DFT results

Within r2SCAN meta-GGA, NiAs-type MgSe in #194 is found to have a volume of 21.5 Å³/atom. V12Al3C8 in P63/mcm was studied in r2SCAN meta-GGA, where its net moment equals 0.00 μB/atom. The (110) surface plane of tetragonal RhPb$_{2}$ in #140 was studied in learned potential, on a structure that it relaxed and DFT didn't, where its adsorption energy of O by a learned potential, on a structure that it relaxed and DFT didn't equals 1.03 eV, its adsorption energy of OH by a learned potential, on a structure that it relaxed and DFT didn't equals 0.27 eV and its adsorption energy of O less that of OH by a learned potential, on a structure that it relaxed and DFT didn't equals 0.76 eV. Within r2SCAN meta-GGA, the (130) surface of Sr4InO5 in I4 (remark: on (130), next to O and Sr) is found to have an energy of H2's fragments side by side in r2SCAN of -0.28 eV. PoO(TeO3) in Pnma was studied in derived from a search for surface states (r²SCAN+rVV10) (remark: may differ on a face or cut of like energy), where its share of the crystal's semilocal gap that the face keeps equals 98 %. Na2BaCuGaSi3 in Pmn21 (temperature: 300, carriers: electrons, doping: 19) was studied in r2SCAN meta-GGA, where its ratio of the best axis's peak power factor with electrons at 300 K by AMSET to the worst axis's at that doping equals 27.7, its electrons' deformation potential equals 1.4 eV, its electronic permittivity, as AMSET was given it equals 16.7, its static permittivity, as AMSET was given it equals 25.6, its polar phonon's effective energy equals 14 meV and its longitudinal modulus, as AMSET was given it equals 66 GPa. The (01-11) surface plane of hexagonal La$_{2}$O$_{2}$S in #164 was studied in G0W0 from r²SCAN, with the vacuum from r²SCAN, where its ionisation energy by G0W0 at the most stable face equals 6.16 eV and its electron affinity by G0W0 equals 1.48 eV. Within r2SCAN meta-GGA, monoclinic La$_{5}$Ge$_{3}$ in #12 is found to have an energy of formation of -0.82 eV/atom. The (10-10) surface plane of trigonal W$_{35}$C$_{37}$ in #156 was studied in r2SCAN meta-GGA, where its surface energy equals 3.54 J/m2. Within r2SCAN meta-GGA, Ta5Fe5Ru5Ga3Al2 in P4/nmm (remark: the magnetic order is undecided) is found to have a largest atomic moment of 2.07 μB, a magnetisation of 0.02 T and a size of the spin polarisation at Fermi level of 9 %. Within r2SCAN meta-GGA, tetragonal RhTc$_{2}$O$_{6}$ in #136 is found to have a density of 6.75 g/cm³, an energy above competing phases of -7 meV/atom and a cohesive energy of 5.35 eV/atom. The (105) surface plane of tetragonal Sc$_{3}$PdCu in #129 was studied in r2SCAN meta-GGA, where its work function equals 3.58 eV.